First-principles data

rhombohedral Ag₃Zn₂Al₆ (space group R3̄m, #166), gallium-on-aluminum substitution (next to 9 Al and 3 Zn), substitution level 1/24 / r2SCAN meta-GGA / energy of substitution 0.1 eV
trigonal Ge₇SiC₄ (space group P3m1, #156), neutral vacant carbon site (site 4 of 4), 36-atom simulation cell / HISS / electronic density of states near the Fermi level (within about 0.4 eV) 0.148 states/eV per atom
trigonal V₃Mo₅N₈ (space group P3̄m1, #164), boron-on-nitrogen substitution (next to 3 Mo and 3 V), substitution level 1/16 / DFT-LDA / electronic density of states near the Fermi level (within about 0.4 eV) 0.460 states/eV per atom
hexagonal Mn₃Cu₄Ge₂ (space group P6̄2m, #189), silicon-on-germanium substitution, substitution level 1/6 / DFT (PBEsol) / a-axis length 6.881 Å / c 2.702 Å / avg. dopant–NN distance (11 neighbors) 2.528 Å / atomic volume change ΔΩ/Ω_0 -1.012 %
trigonal TaPt₃Se₆Te₂ (space group P3m1, #156), neutral vacant selenium site (site 1 of 6), 36-atom host supercell, chemical potentials taken from the elemental phases / mBEEF (remark: doubtful: it includes the strain energy of another functional's geometry) / defect formation enthalpy ΔH_f 1.7 eV
tetragonal Ta₃Al₂ (space group P4/mbm, #127), (100) slab, 13.8-Å-thick slab / HISS+SOC / vacuum work function 4.3 eV
monoclinic MgAgF₄ (space group P2₁/c, #14), (001) slab, 5.4-Å-thick slab / r2SCAN meta-GGA / electronic density of states near the Fermi level (within about 0.2 eV) 0.794 states/eV per atom
1T-NbS₂ (space group P3̄m1, #164), palladium-on-niobium substitution, substitution level 1/9 / HSE06+D3(BJ) / energy of substitution 3.4 eV